DFT results

Q: What does HSE06 give for the (001) surface of FeSi-type RuSi (space group P213) (7.0 Å film)?
A: The work function Φ is 4.77 eV.